When MgSc$_3$B$_8$ (space group P6/mmm) is calculated with PET-OMAD-S (machine-learned potential), the elastic Debye temperature is 1062 K.
We ran PET-OMAD-S (machine-learned potential) on Li$_4$H$_3$I (space group Pm-3m) and found that its elastic Debye temperature is 365.6 K.
We ran DFT-PBE on Hf$_2$CP (space group P-3m1) and found that its elastic Debye temperature is 374.5 K.
When InScN2 (space group P-4m2) is calculated with DFT-PBEsol, the elastic Debye temperature is 395.5 K.
We ran DFT-PBEsol on MoVC$_2$ (space group R-3m) and found that its elastic Debye temperature is 811.0 K.
We ran DFT-PBEsol on TaWMo$_2$ (space group Fm-3m) and found that its elastic Debye temperature is 386.9 K.
When TaIr$_2$Al (space group P4/mmm) is calculated with DFT-r2SCAN, the elastic Debye temperature is 397.7 K.
We ran DFT-PBEsol on BeHgS2 (space group P-4m2) and found that its elastic Debye temperature is 286.3 K.
We ran DFT-PBEsol on ZrNbSi (space group P3m1) and found that its elastic Debye temperature is 296.1 K.
We ran PET-OMAD-S (machine-learned potential) on GaAl2As3 (space group P3m1) and found that its elastic Debye temperature is 343.4 K.
We ran DFT-PBEsol on CSiGe$_2$ (space group P-4m2) and found that its elastic Debye temperature is 520.1 K.
We ran DFT (LDA) on NbW$_2$ (space group I4/mmm) and found that its elastic Debye temperature is 370.7 K.
We ran DFT-PBEsol on KInSe$_2$ (space group I4/mcm) and found that its elastic Debye temperature is 187.2 K.
We ran PET-OMAD-S (machine-learned potential) on K$_4$Cl$_3$F (space group Pm-3m) and found that its elastic Debye temperature is 251.9 K.
We ran DFT-PBEsol on MoAlN$_2$ (space group P3m1) and found that its elastic Debye temperature is 558.4 K.
When Sr$_2$PdSe$_3$ (space group Immm) is calculated with DFT-PBEsol, the elastic Debye temperature is 228.1 K.
When stishovite (SiO2) (space group P42/mnm) is calculated with DFT (LDA), the elastic Debye temperature is 1192 K. When it is measured, the Debye temperature is 1217 K (stishovite, from elastic constants, from room-temperature mean sound velocity).
We ran DFT-PBEsol on ordered In$_{0.5}$Ga$_{0.5}$N (space group P-4m2) and found that its elastic Debye temperature is 466.5 K.
When K$_2$CaMgF$_6$ (space group Fm-3m) is calculated with DFT-PBEsol, the elastic Debye temperature is 454.8 K.
When VNbCS (space group R3m) is calculated with DFT-PBEsol, the elastic Debye temperature is 590.4 K.
When hexagonal niobium diboride is calculated with DFT-PBEsol, the elastic Debye temperature is 880.3 K. Experimentally, it has a Debye temperature of 720 K (300 K).
We ran DFT-PBEsol on chalcopyrite cadmium germanium phosphide (space group I-42d) and found that its elastic Debye temperature is 334.0 K. In the lab, it shows a Debye temperature of 340 K (chalcopyrite, calorimetric, 0 K value, low-temperature specific heat).
We ran DFT-r2SCAN on MoPd3 (space group I4/mmm) and found that its elastic Debye temperature is 387.9 K.
We ran DFT-r2SCAN on NiAgRu$_2$ (space group P4/mmm) and found that its elastic Debye temperature is 372.9 K.